r2SCAN run on a-InGaZnO4 at a low density of 5.24 g/cm³, O atom (bonded to 1 In and 2 Ga at 1.81 to 2.20 Å), no defects, quench #4 (remark: such values missed their lab check; a learned potential made the glass) finished: oxygen-17 quadrupolar coupling C_Q = 5.27 MHz, quadrupole asymmetry parameter η = 0.51